{"formula": "Nb2GaInS4Se4", "case": "sheet, using the ScInNb2S4Se4 cell parameters", "xc": "r2SCAN", "remark": "doubtful", "CBM depth below vacuum [eV]": 5.40}
{"formula": "SnGeO3", "sg": "C2/c", "xc": "PBEsol", "hole effective mass m_h* harmonically averaged over directions [m_e]": 1.187}
{"formula": "CrMoN2", "sg": "P-3m1", "xc": "SevenNet-l3i5 (machine-learned potential)", "minimum optical phonon frequency ω_min at the Γ point (imaginary modes negative) [cm^-1]": 81.46}
{"formula": "SiSn", "sg": "Pm-3m", "xc": "PW91", "enthalpy of formation [eV per atom]": 0.50}
{"formula": "Al6Pt2NiRu3", "sg": "Cmmm", "xc": "r2SCAN", "mean atomic volume [Å³/atom]": 13.3}
{"formula": "V2O", "sg": "C222", "xc": "PBE+U", "DOS near E_F (about ±0.2 eV) [states/eV per atom]": 0.757, "mean Fermi speed [10⁵ m/s]": 1.891}
{"formula": "SrNa4Se2I2", "sg": "P4/mmm", "xc": "PBEsol", "density ρ [g/cc]": 3.130, "mean nearest-neighbour distance [Å]": 2.919, "length of lattice vector a [Å]": 5.170, "unit cell dimension c [Å]": 11.74, "mean bond length between the Na site and its 2 nearest neighbours [Å]": 2.731}
{"formula": "Mo2SSe2Te", "sg": "P3m1", "case": "-1.5% (0001) biaxial strain", "xc": "PBEsol", "m_e* [m_e]": 0.52}